First-principles data

1. Ca4PCl5 (C2/m), +1% uniaxial strain along [100]: r²SCAN E(ε) − E(0) 0.555 meV atom⁻¹, uniaxial stress σ (positive in tension) 0.637 GPa
2. NiNO$_{2}$F$_{6}$ (Cmmm), P = 1.5 GPa: PBEsol+DMFT maximum long-time d-shell magnetic moment in the paramagnetic phase 0.929 μB, maximum equal-time d-shell moment 1.528 μB